First-principles data

When monoclinic (P21/c) Hf0.5Zr0.5O2 with Y on 12.5% of the cation sites, Ge on 6.25% of the cation sites and compensating vacancies on 3.12% of the O sites (stress-free, one quasi-random Hf13Zr13Y4Ge2O62 cell) is calculated with HSE06 on r2SCAN+rVV10 geometries (remark: not checked against measurements), the computed bandgap (counting any defect levels) is 5.17 eV.

We ran rev-vdW-DF2 with spin-orbit coupling on a vdW bilayer of InSe with zero twist angle and AbbA BccB stacking (under a normal load of 2 GPa, stacking sequence read from the bottom, uppercase = anion) (remark: not checked against measurements) and found that its computed bandgap is 0.82 eV.

When rutile TiO2 with 2 Al_Ti and 1 V_O per 8-f.u. cell (most stable configuration found, (101)-oriented film pseudomorphic on SnO2, P1 symmetry) is calculated with DD-PBE0 on r2SCAN+rVV10 geometries (remark: not checked against measurements), the computed bandgap is 3.93 eV.

We ran DFT-LDA on Ce-doped monoclinic HfO2 (space group P21/c), 6.25% of cation sites, with the dopants filling adjacent cation planes one after another normal to the b axis of the polar phase (Hf30Ce2O64 periodic cell, no epitaxial constraint, relaxed lattice) (remark: not checked against measurements) and found that its computed bandgap (counting any defect levels) is 2.23 eV.